Calculated properties

Crystal & Symmetry & Functional & States at the Fermi level per eV per atom of its element (Rh 4d) & States at the Fermi level per eV per atom of its element (Ge 4s) & States at the Fermi level per eV per atom of its element (Ge 4p) \\
\hline
RhGe₄ & P3₁21, #152 & DFT (r2SCAN) & 0.21 & 0.058 & 0.23 \\